Computed values

Within transition-state theory on rev-vdW-DF2//r2SCAN+rVV10 (no better than guessing on published processes), the initial uptake of (diisopropylamino)silane after the inhibitor butanethiol (100 Pa; a full layer wherever it stays) on clean Cu(111) vs. methylated amorphous SiO$_{2}$ as a proxy for SiOCH, with Si-CH$_{3}$ and OH densities of 2.8 and 1.4 nm⁻² (precursor partial pressure 10 Pa) (remark: this method missed its lab check on sticking probabilities; first steps on ideal surfaces, not a film's selectivity; one patch of a glass that a learned potential made; the slab may have a lower form; this approach missed its lab check on selectivity; uptake on Cu(111) is rough) is found to have a log10 of the uptake rate on Cu(111) over that on SiOCH (150 °C) of -38.7 and a log10 of the uptake rate on Cu(111) over that on SiOCH (250 °C) of -31.0.